r2SCAN+rVV10 predicts that Ca2ZnAsN [No. 11] has a D_calc of 4.03 g/cm³, an energy above the convex hull of competing phases of -36 meV/atom and a cohesion energy of 3.87 eV/atom.
the study of a defect (r2SCAN, against HSE06's band edges) predicts that Mn_Si in alpha-Si3N4 [No. 159] has a defect formation energy at mid-gap under the most favorable growth conditions of 1.84 eV.
r²SCAN predicts that strontium actinium chromium oxide (SrAcCrO4) [No. 107] has a volume of 13.8 A^3/atom.
r²SCAN predicts that neutral V_Ga in gallium chromium oxide (GaCrO3) [No. 15] has a change in total supercell magnetisation on introducing a vacancy of 0.16 Bohr magnetons.
r²SCAN gives Na3POS3 [No. 36] a magnetic moment of 0.00 μB/atom.
r²SCAN gives nickel iridium silicide (NiIrSi) [No. 216] a volume of 13.4 A^3/atom.
r²SCAN predicts that O_i in Zn-Ga compound ZnGa [No. 63] has a binding energy of a single interstitial O atom of 2.14 eV, a relaxation volume of one O interstitial of 13.2 Å^3 and a difference in total cell magnetic moment (with minus without one interstitial O atom) of 0.00 Bohr magnetons.
r2SCAN+rVV10 gives Cu2SiTeS2 [No. 44] a volume of 19.9 A^3/atom.
r2SCAN+rVV10 gives In5As3S3 [No. 25] a volume of 28.0 A^3/atom.
evGW0 from r2SCAN predicts that La2Te2S [Pnma] has an E_g^dir (evGW₀) of 1.04 eV.
r2SCAN+rVV10 gives cesium dysprosium tungsten oxide (CsDyW2O8) [No. 49] an enthalpy of formation of -2.80 eV/atom.
r²SCAN gives barium vanadium oxide (Ba3V4O13) [No. 15] a bulk modulus K of 45 GPa.
r2SCAN+rVV10 gives Ag16Zn8Sn7VTe8S24 [No. 8] a D_calc of 5.28 g/cm³, an energy above the convex hull of competing phases of 98 meV/atom, a cohesion energy of 3.33 eV/atom and a DOS at E_F of 0.00 per eV per atom.
HSE06 gives Sc2Zr8O19 [P-4m2] a calculated band gap of 4.13 eV.
r2SCANh gives Ag4ZrIr3(SO4)8 [No. 2] a volume of 13.3 A^3/atom.
r2SCAN+rVV10 predicts that the La-Cu-In compound La3Cu2In3 [No. 12] has an enthalpy of formation of -0.47 eV/atom.